Simulation summary

crystal & symmetry & system & method & remark & result \\
\hline
pristine TiN(100) & - & reaction [C5H7O2]* + RuCp2 → C5H5* + [C5H7O2]Ru(C5H5)* (RuCp2 = bis(cyclopentadienyl)ruthenium) at a full inhibitor layer of acetylacetone (enol) (bound by Hacac → C5H7O2* + ½ H2; 3.4 per nm²), 10 Pa gas pressure, 1.78 nm² cell & transition-state theory on rev-vdW-DF2//r²SCAN+rVV10 & not checked against measurements; from a constrained structure, not a true saddle; with estimated vibrations & log10 of the rate constant from the adsorbed state in s⁻¹ at 250 °C -45.7 \\
AuBiPb$_{2}$Te$_{2}$S$_{3}$ & Pmmn & crystal structure from r2SCAN, cell edges a, c, b in order of increasing length & r²SCAN with spin–orbit coupling + Boltzmann transport with a constant relaxation time & the same calculation in r2SCAN missed its lab check on Hall coefficients for a constant mean free path; without dispersion, so weakly bound layers or chains may lie too far apart; so anisotropic that a polycrystal's value can lie far from the mean; numerically unsure, as it hardly conducts in one direction & low-field ordinary Hall constant at 295 K for a field applied along the a direction (positive if hole-like) 2.71 ×10⁻¹⁰ m³/C; 295 K ordinary Hall coeff. (low field, B along b, − for electrons, + for holes) 78.2 ×10⁻¹⁰ m³/C; low-field ordinary Hall coefficient R$_{H}$ at 295 K for B ∥ c -34.6 ×10⁻¹⁰ m³/C; direction-averaged ordinary low-field Hall coefficient R$_{H}$ at 295 K (negative for electrons) 15.4 ×10⁻¹⁰ m³/C \\
WSi2 & I4/mmm & C11b structure, in tension along [101], other stresses relaxed & r2SCAN & past the first instability in r2SCAN & true tensile stress at 12.5% strain 38.6 GPa; true tensile stress at 15% strain 39.1 GPa; true tensile stress at 17.5% strain 37.8 GPa \\
AlN & P6$_{3}$mc & wurtzite, equibiaxial tensile strain in the (0001) plane, out-of-plane stress relaxed & r2SCAN & - & strain energy at 0.8% biaxial strain 2.0 meV per atom; strain energy at 2% biaxial strain 12.1 meV per atom; strain energy at 4% biaxial strain 46.1 meV per atom; strain energy at 5% biaxial strain 70.0 meV per atom; strain energy at 6% biaxial strain 97.9 meV per atom; strain energy at 7% biaxial strain 129.0 meV per atom \\
alpha-Al$_{2}$O$_{3}$ & - & migration of the Ga interstitial, path: the lowest for long-range travel, charge +3 & PBEsol & not checked against measurements & migration barrier E$_{m}$ 2.72 eV \\
gas-phase dissociative ionization e⁻ + GaMe2(NEt2) → GaMe(NEt2) + CH3⁺ + 2 e⁻ & - & - & B2GP-PLYP-D3(BJ)//ωB97X-D3(BJ) & not checked against measurements & E$_{th}$ (thermochemical, 0 K) 13.01 eV \\
ligand redistribution MoOF$_{4}$(g) + AlH(CH$_{3}$)$_{2}$(g) → MoH(O)F$_{3}$(g) + Al(CH$_{3}$)$_{2}$F(g) & - & - & ωB97M-V//ωB97X-D3(BJ) & not checked against measurements & ΔH$_{r}$(T = 298 K) -88.2 kJ/mol; Gibbs free energy of the products relative to the reactants at 100 °C and 1 bar -95.2 kJ/mol; Gibbs free energy of the products relative to the reactants at 200 °C and 1 bar -97.1 kJ/mol; Gibbs free energy of the products relative to the reactants at 300 °C and 1 bar -98.9 kJ/mol; Gibbs free energy of the products relative to the reactants at 400 °C and 1 bar -100.8 kJ/mol \\
CdRuY$_{4}$ & F$\bar{4}$3m & r2SCAN lattice parameters and atomic positions & PBEsol + Boltzmann transport with a constant relaxation time & the same calculation in r2SCAN missed its lab check on Hall coefficients for a constant mean free path & ordinary R$_{H}$ (295 K, B → 0) 4.80 ×10⁻¹⁰ m³/C \\
2H-MoS$_{2}$ & - & C replacing S (C$_{S}$), 2H polytype, at the measured lattice, charge -2, atom: Mo with 1 C at 2.02 Å and 5 S at 2.42 Å, 2.0 Å from the defect & r²SCAN ΔSCF & such values missed their lab check, which had only other elements & Mo 3d core-level shift (CLS) referenced to the ideal bulk crystal -1.06 eV; initial-state Mo 3d binding-energy shift with respect to the pristine crystal -1.10 eV; final-state contribution to the Mo 3d core-level shift relative to the perfect crystal 0.04 eV \\
BaOs4Sb12 & Im-3 & r2SCAN structure & LAK + Boltzmann transport with a constant mean free path & the same calculation in r2SCAN missed its lab check & ordinary R$_{H}$ (295 K, B → 0) 5.72 ×10⁻¹⁰ m³/C \\
antipolar Pbca HfO$_{2}$ co-doped with 12.5% Ta on the cation sublattice and 6.25% N on the anion sublattice & - & stress-free, Hf$_{28}$Ta$_{4}$O$_{60}$N$_{4}$ SQS supercell, one configuration & r²SCAN+rVV10 & - & average Bader charge of Ta 2.94 e; average Bader charge of Hf 2.72 e; average Bader charge of N -1.64 e; average Bader charge of O -1.35 e \\
bond cleavage in SiCl$_{2}$SiCl$_{3}$* to yield SiCl$_{3}$* and SiCl$_{2}$* on the Si-terminated TiSi(210) slab (bulk cell with b < c < a) & - & - & optB88-vdW//rev-vdW-DF2 & the same calculation in rev-vdW-DF2 missed its lab check; an earlier saddle may be higher & barrier height from the adsorbed reactant to the transition state 0.65 eV \\
SiCl2 adsorbed on bare Mo(110) & - & coverage 0.89 per nm², intact & r²SCAN+rVV10 & at best metastable, as a reacted form is lower in r2SCAN+rVV10 & surface deformation energy 0.13 eV; adsorbate deformation energy 0.25 eV; interaction energy of the deformed adsorbate and surface -3.85 eV; E$_{ads}$,nl (nonlocal dispersion part of the adsorption energy) -0.43 eV; zero-point vibrational energy difference upon adsorption 0.03 eV; highest harmonic vibrational frequency of the adsorbate 428 1/cm \\
beta-Ga$_{2}$O$_{3}$ & C2/m & Se replacing O (Se$_{O}$), 3-fold O site (2 Ga_oct neighbors), q = 0 & PBEsol & - & minimum selenium–gallium separation r$_{min}$ 2.28 Å; bond-stretching force constant k between Se and its nearest Ga neighbor 10.5 eV/Å²; interatomic distance r(Se–Ga) to the 2nd through 3rd closest Ga atoms 2.36 Å; radial force constant k$_{r}$ between Se and each of the 2nd to 3rd closest neighbouring Ga atoms 8.0 eV/Å² \\
wet-etch step in which HF and H$_{3}$O⁺ in water jointly break the Si-N bond of the SiCN cluster model Si(NH$_{2}$)$_{3}$-NHSi(CH$_{3}$)$_{3}$ & - & extra explicit H2O: 3, etchant: 1 mol/L, preassociated, mechanism: associative & ωB97M-V/SMD//B3LYP-D4 & this method missed its lab check; the change with temperature is unreliable; probably overstates the barrier, as another protonated group would leave first; ωB97M-V's Si-N barriers are far below those from measured etch rates & Gibbs free energy barrier at 80 °C (largest rise from the reactants or any preceding minimum) 51.2 kJ/mol; log10 k (Eyring, per bond, k in s⁻¹, 80 °C, 1 M preassociated etchant) 5.3 \\
gas-phase ion-pair formation e⁻ + AcOMe → CH3CO⁺ + OCH3⁻ + e⁻ & - & parent molecule: methyl acetate & B2GP-PLYP-D3(BJ)//ωB97X-D3(BJ) & not checked against measurements & E$_{th}$ (thermochemical, 0 K) 9.61 eV \\
4-atom Co cluster on the Rh(111) surface & - & unreacted on the surface & r²SCAN+rVV10 & this method missed its lab check; the slab's magnetism may be an artefact & energy of the heaped or upright form less the flat-lying form 1.07 eV \\
reaction Ru(C2H5)Cp(CO)2* → RuCp(CO)2* + C2H5* on Ru(0001) precovered with 3.8 NH per nm² & - & cell cross-section 1.59 nm^2 & harmonic transition-state theory on RPBE//rev-vdW-DF2 & may be too fast, as any rise to the separated fragments isn't counted; the reactant is unbound in this method, so this means little & decadic logarithm of the forward rate coefficient in s⁻¹ at 200 °C 6.4; decadic logarithm of the forward rate coefficient in s⁻¹ at 300 °C 7.7; decadic logarithm of the forward rate coefficient in s⁻¹ at 400 °C 8.7 \\
TiSi$_{2}$ & Fddd & Ga replacing Si (Ga$_{Si}$) & optB86b-vdW on r²SCAN geometries & not checked against measurements & Ga impurity formation energy, referenced to bulk Ga and bulk Si 0.51 eV \\
gaseous MoCl4(OEt) & - & name: tetrachloro(ethoxo)molybdenum & binary-encounter-Bethe (BEB) theory on Hartree-Fock orbitals with an ωB97M-V threshold & not checked against measurements; its ionization threshold is unsure; Hartree-Fock's electronic state may differ from DFT's & electron-impact total ionization cross section (TICS) at 70 eV 22.0 Å²; electron-impact total ionization cross section (TICS) at 100 eV 21.5 Å²; electron-impact total ionization cross section (TICS) at 200 eV 17.2 Å²; electron-impact total ionization cross section (TICS) at 500 eV 10.1 Å²; electron-impact total ionization cross section (TICS) at 1000 eV 6.14 Å² \\
amorphous InGaZnO4 & - & Zn atom (bonded to 4 O at 1.92 to 2.02 Å), defect-free, quenched sample 8 & r²SCAN with semicore states & such values missed their lab check; a learned potential made the glass & ⁶⁷Zn NMR quadrupolar coupling parameter C_Q 19.0 MHz \\
isolated S⁰–Hg⁰ atom pair & - & lowest state found, head-on (180° c.m. scattering), c.m. energies & scalar-relativistic r²SCAN & not checked against measurements & minimum approach distance at an energy of 1000 eV 0.604 Å; minimum approach distance at an energy of 3000 eV 0.4232 Å \\
gaseous Rh(hfac)(C2H4) & - & name: (ethylene)(hexafluoroacetylacetonato)rhodium & r²SCAN-D4//ωB97X-D3(BJ) & - & electronic energy of the triplet state with respect to the singlet state 0.34 eV \\
gas-phase dissociative ionization e⁻ + InMe(vinyl) → InMe⁺ + C2H3 + 2 e⁻ & - & - & PBE0-D3(BJ)//ωB97X-D3(BJ) & not checked against measurements & E$_{th}$ (thermochemical, 0 K) 8.73 eV \\